We ran r²SCAN on Sr2Ag3 in Immm and found that its CIE 1976 lightness is 84, its a* value is 2, its b* (CIELAB color) is 2 and its C* value in CIELAB color space is 3.
When AgZn7Ga4 in P-3m1 is calculated with r²SCAN, the CIE 1976 lightness is 94, the a* value is 1, the b* (CIELAB color) is 1 and the C* value in CIELAB color space is 1.
We ran r²SCAN on Sc2RuSnC in P4/mmm and found that its CIE 1976 lightness is 72, its a* value is 2, its b* (CIELAB color) is -2 and its C* value in CIELAB color space is 3.
We ran r²SCAN on Nb3W2Mo in Imma and found that its CIE 1976 lightness is 78, its a* value is 2, its b* (CIELAB color) is -1 and its C* value in CIELAB color space is 2.
When AgAu2Bi in P4/mmm is calculated with r²SCAN, the CIE 1976 lightness is 84, the a* value is -1, the b* (CIELAB color) is 2 and the C* value in CIELAB color space is 2.
When Y3NiGa5 in P-62m is calculated with r²SCAN, the CIE 1976 lightness is 77, the a* value is 5, the b* (CIELAB color) is -1 and the C* value in CIELAB color space is 5.
We ran r²SCAN on Mg5PdPb in P4/mmm and found that its CIE 1976 lightness is 87, its a* value is 0.00, its b* (CIELAB color) is -1 and its C* value in CIELAB color space is 1.
We ran r²SCAN on Zr6Sb2P in P-62m and found that its CIE 1976 lightness is 80, its a* value is -1, its b* (CIELAB color) is 15 and its C* value in CIELAB color space is 15.
When TiCuAl2 in P4/mmm is calculated with r²SCAN, the CIE 1976 lightness is 74, the a* value is -4, the b* (CIELAB color) is 3 and the C* value in CIELAB color space is 5.
We ran r²SCAN on PdPt2Bi2 in R-3m and found that its CIE 1976 lightness is 84, its a* value is 0.00, its b* (CIELAB color) is 8 and its C* value in CIELAB color space is 8.
We ran r²SCAN on Hf2TaC2 in C2/c and found that its CIE 1976 lightness is 72, its a* value is 2, its b* (CIELAB color) is 2 and its C* value in CIELAB color space is 3.
When Hf3Cu4Ge4 in Immm is calculated with r²SCAN, the CIE 1976 lightness is 75, the a* value is -1, the b* (CIELAB color) is -2 and the C* value in CIELAB color space is 3.
When SrPd3Si in P4/nmm is calculated with r²SCAN, the CIE 1976 lightness is 80, the a* value is -3, the b* (CIELAB color) is 9 and the C* value in CIELAB color space is 10.
We ran r²SCAN on Mg2AgBi in P4/mmm and found that its CIE 1976 lightness is 83, its a* value is 2, its b* (CIELAB color) is 1 and its C* value in CIELAB color space is 3.
We ran r²SCAN on Rh3Bi in Pm-3m and found that its CIE 1976 lightness is 88, its a* value is -5, its b* (CIELAB color) is 1 and its C* value in CIELAB color space is 5.
We ran r²SCAN on Ca2Rh5ZnSi2 in P4/mbm and found that its CIE 1976 lightness is 79, its a* value is -1, its b* (CIELAB color) is 12 and its C* value in CIELAB color space is 12.
We ran r²SCAN on Y4CuC2S in P-6m2 and found that its CIE 1976 lightness is 74, its a* value is -4, its b* (CIELAB color) is -2 and its C* value in CIELAB color space is 5.
When Er5Tl3 in I4/mcm is calculated with r²SCAN, the CIE 1976 lightness is 74, the a* value is 5, the b* (CIELAB color) is 19 and the C* value in CIELAB color space is 20.
When ThIr2Si2 in P4/nmm is calculated with r²SCAN, the CIE 1976 lightness is 72, the a* value is 2, the b* (CIELAB color) is -1 and the C* value in CIELAB color space is 3.
We ran r²SCAN on MgHfIn in P6_3/mmc and found that its CIE 1976 lightness is 79, its a* value is -3, its b* (CIELAB color) is 1 and its C* value in CIELAB color space is 3.
We ran r²SCAN on VCrZn4 in F-43m and found that its CIE 1976 lightness is 79, its a* value is -4, its b* (CIELAB color) is 1 and its C* value in CIELAB color space is 4.
When Y2NiPt4Si3 in P-4m2 is calculated with r²SCAN, the CIE 1976 lightness is 76, the a* value is -2, the b* (CIELAB color) is 10 and the C* value in CIELAB color space is 10.
When Y6Cu5Au in Cmmm is calculated with r²SCAN, the CIE 1976 lightness is 68, the a* value is 5, the b* (CIELAB color) is 7 and the C* value in CIELAB color space is 9.
We ran r²SCAN on Hf2Pt3 in Cmcm and found that its CIE 1976 lightness is 67, its a* value is -3, its b* (CIELAB color) is -3 and its C* value in CIELAB color space is 4.